Calculated properties

formula, space group, case, method, result
Si3Ge7, R3m, -, DFT (PBEsol), energy of formation 0.01 eV/atom
Ba₂CdB₂O₆, "C2/m, no. 12", under uniaxial strain of +1% in the [010] direction, DFT-LDA, "energy relative to the unstrained cell 0.712 meV/atom; uniaxial stress, positive in tension 1.751 GPa"